DFT results

According to HSE06 ΔSCF on r2SCAN geometries, a C–Ca defect pair (C_O–Ca_Hf) in monoclinic HfO2 (charge +2, on the O site with 3 Hf at 2.04 to 2.14 Å, atom: Ca with 6 O at 2.19 to 2.35 Å and 1 C at 2.52 Å, part of the defect) (remark: such values missed their lab check, which had only other elements) has a Ca 2p binding energy minus that of calcium substituting for hafnium in charge state -2 of 1.36 eV.